Calculated properties

| formula | case | functional | remark | result |
|---|---|---|---|---|
| substitutional Zr_Hf defect at the (010) 180° domain wall of Pca2_1 Hf0.5Zr0.5O2 | with the tetragonal pattern kept and the polar layers in register, cations ordered in planes that alternate along c, at -2% biaxial strain across the polar axis, charge 0, defect at (0, 0, 0) of the non-polar parent's cell, one defect per 53 Å² of wall, wall moving with oxygen staying in its cation tetrahedron | PBEsol on r2SCAN+rVV10 geometries | not checked against measurements | ΔE‡ for motion of the undefected domain wall, same area of wall 0.130 eV |
| InGaZnO4 (amorphous, bare surface) | intact adsorbed EtSH, coverage 0.86 per nm² | r2SCAN on r2SCAN+rVV10 geometries | one small patch, and a learned potential made the glass; at best metastable, as a reacted form is lower | vacuum level with the adsorbate relative to that of the adsorbate-free surface -0.55 eV |